rutile zinc fluoride by PBE+D3 → calculated energy gap 3.46 eV [experiment: band gap = 7.0 eV]
KAgAlF5 in Pmmm, +3.38% shear strain between [001] and [100] by PBE+D3 → calculated energy gap 3.17 eV